Simulation summary

r2SCAN+rVV10 gives C24H28O11S2 (space group C2) an elastic constant C44 of 5.0 GPa, an elastic constant C55 of 5.7 GPa, an elastic constant C66 of 4.4 GPa, an elastic constant C15 of 2.9 GPa, an elastic constant C25 of -1.3 GPa and an elastic constant C35 of 2.4 GPa. r²SCAN predicts that Bi6CrO12 (space group R-3) (remark: elastically unstable) has an elastic constant C15 of -1.5 GPa. r²SCAN gives MnAgAuAl (space group F-43m) a magnitude of the Mn spin magnetic moment with spin-orbit coupling of 4.10 μB and a total spin mag. moment incl. SO coupling of 4.12 μB per formula unit. r²SCAN gives Sc2AgAl (space group P4/mmm) a Drude plasma frequency of 3.87 eV, a square root of the mean-square Fermi velocity of 4.48 ×10⁵ m/s, a resistivity–mean free path product (ρλ) of 15.4 ×10⁻¹⁶ Ω m², a smallest principal plasma frequency of 3.70 eV, a largest principal value of ω_p of 4.20 eV and a ρλ product along the best axis of 12.2 ×10⁻¹⁶ Ω m².